When the reaction Cu(hfac)(vtms)* + H* → Cu(vtms)* + Hhfac* on Al/Cu-terminated η2-CuAl(001) (axes b < c < a) (Hhfac: hexafluoroacetylacetone (enol), hfac: hexafluoroacetylacetonate, vtms: vinyltrimethylsilane, SiC5H12) is calculated with RPBE//rev-vdW-DF2 (remark: this method puts whole depositions too far uphill), the reaction energy (each species adsorbed separately) is -0.32 eV.